compound & symmetry & functional & result \\
\hline
La3Y5Se8 & R-3m & r2SCAN+rVV10 & average Bader volume of La 23.1 Å3; average Bader volume of Y 16.3 Å3; average Bader volume of Se 31.7 Å3 \\
Hf1 Ir1 Sc1 Zn1 & F$\bar{4}$3m & r2SCAN & average Bader volume of Sc 10.3 Å3; average Bader volume of Hf 14.2 Å3; average Bader volume of Ir 28.3 Å3; average Bader volume of Zn 17.1 Å3 \\